First-principles data

| compound | method | energy difference ΔE with respect to the starting configuration [eV] |
|---|---|---|
| Si: the Si(001) surface with 6 O added, structure 42682a | PBEsol | 0.12 |
| Ru: the Ru(0001) surface with 2 Cl and 1 Cu added, and 1 Ru removed, structure 6a8b1d | PBEsol | -0.33 |
| HfO2: polar orthorhombic HfO2 with 1 C and 1 Zr added, and 1 Hf and 2 O removed, in charge state +2, structure 63090c | PBEsol | -0.66 |
| BN: monolayer hexagonal BN with 1 Al and 4 C added, and 1 B removed, structure 4dc1a7 | r2SCAN | -7.90 |